LDA predicts that the (001) surface of Sc2BiO [P4/nmm] (8.3 Å film) has a mean density of states in a window of roughly ±0.2 eV centred on EF of 0.786 states/eV per atom.